First-principles data

HSE06 predicts that substitutional Tc on the Zn site in ZnO (charge state +3, S = 1, approximately C_3v symmetry) has a net spin on all the O atoms of 0.41 electrons, a net spin on all the Tc atoms of 1.53 electrons and a net spin on all the Zn atoms of 0.05 electrons.
HSE06 predicts that a pair made of substitutional Sb on the Sn site and substitutional Zn on the Sn site in cassiterite (SnO$_2$) (net charge +1, spin quantum number 1, approx. C1 local symmetry) has a net spin on all the O atoms of 2.03 electrons, a net spin on all the Sb atoms of 0.00 electrons, a net spin on all the Sn atoms of -0.03 electrons and a net spin on all the Zn atoms of 0.00 electrons.
r²SCAN on HSE06 geometries gives substitutional Pb on the Zr site in m-ZrO$_2$ (spin-1/2 center with charge -1 and roughly C1 symmetry) (remark: this charge is never the stable one) a net spin on all the O atoms of 0.63 electrons, a net spin on all the Pb atoms of 0.31 electrons and a net spin on all the Zr atoms of 0.06 electrons.